Computed values

DD-RSH-CAM run on B-ditantalum pentoxide, Nb replacing Ta (remark: this charge state isn't settled) finished: distance from the Nb atom to its nearest neighbour, O (charge +2) = 1.78 Å, displacement of the Nb atom from the lattice site (charge +2) = 0.24 Å, distance from the Nb atom to its nearest neighbour, O (charge 0) = 1.79 Å, displacement of the Nb atom from the lattice site (charge 0) = 0.02 Å, distance from the Nb atom to its nearest neighbour, O (charge -1) = 1.81 Å, displacement of the Nb atom from the lattice site (charge -1) = 0.04 Å
DD-RSH-CAM run on corundum (aluminum(III) oxide), Nb replacing Al finished: distance from the Nb atom to its nearest neighbour, O (charge +2) = 1.88 Å, displacement of the Nb atom from the lattice site (charge +2) = 0.05 Å, distance from the Nb atom to its nearest neighbour, O (charge +1) = 1.90 Å, displacement of the Nb atom from the lattice site (charge +1) = 0.08 Å, distance from the Nb atom to its nearest neighbour, O (charge 0) = 2.03 Å, displacement of the Nb atom from the lattice site (charge 0) = 0.08 Å
DD-RSH-CAM run on monoclinic hafnium(IV) oxide, Nb replacing Hf finished: distance from the Nb atom to its nearest neighbour, O (charge -2) = 2.10 Å, displacement of the Nb atom from the lattice site (charge -2) = 0.16 Å